First-principles data

According to PBEsol, KCa₄AsO₃ (P6̄m2) has an electron effective mass m* of 0.36 m0. According to SCAN, K₂PtBr₆ (Fm3̄m) (at 2 GPa) has an electron effective mass m* of 0.33 m0. According to PBE, Cs₃NbO₈ (I4̄2m) (in the unit cell of Rb₃NbO₈) has an electron effective mass m* of 1.96 m0. According to PW91, LuNbO₄ (P4̄m2) (at 12 GPa) (remark: doubtful) has an electron effective mass m* of 0.56 m0. At the GLLB-SC level, Cs2AgBiCl6 double perovskite (Fm-3m) (-3.6% biaxial strain in the (111) plane, other dimensions held) shows an electron effective mass m* of 0.38 m0. At the PBE level, Os₄GeSi₃ (R3) (ε_biax = +3% in the (112̄0) plane, all other strains zero) (remark: doubtful) shows an electron effective mass m* of 1.46 m0. According to PBE, Ca₃ZnF₈ (Cmmm) (under biaxial strain of -1.2% in the (100) plane) has an electron effective mass m* of 0.61 m0. According to PBEsol, Li2TaSbO6 (R3) has an electron effective mass m* of 0.69 m0. According to PBEsol, MgGe₂O₅ (P1̄) has an electron effective mass m* of 0.31 m0. At the r2SCAN level, SnWO₅ (Pmc2₁) shows an electron effective mass m* of 1.49 m0. At the vdW-DF-cx level, ScAlN₂ (C2/m) (under biaxial strain of +0.8% in the (010) plane) shows an electron effective mass m* of 0.35 m0. According to PBEsol, Ta₂O₅ (Cmmm) (under biaxial strain of +1% in the (001) plane) (remark: doubtful) has an electron effective mass m* of 0.40 m0. According to LAK, ScPb₂TaO₆ (Pmm2) has an electron effective mass m* of 0.34 m0. According to rVV10+U, La2ZnTiO6 (Fm-3m) has an electron effective mass m* of 0.64 m0. According to GFN1-xTB (tight binding), GeSi₇ (R3m) (ε_biax = -2.25% in the (0001) plane, all other strains zero) has an electron effective mass m* of 0.32 m0. According to PBEsol, BaSc₂HfO₆ (P4/mmm) has an electron effective mass m* of 0.56 m0.